DFT results

Within PET-MAD-S 1.6 (machine-learned potential), ordered In0.375Ga0.125Al0.5As (space group Pm, #6) is found to have a bulk modulus K of 62 GPa.